## silver gallate (AgGaO2) (space group Pna2_1, no. 33), Ge at the Ga position, 1 in 8
DFT (r2SCAN) results
remark: doubtful
substitution energy: 0.74 eV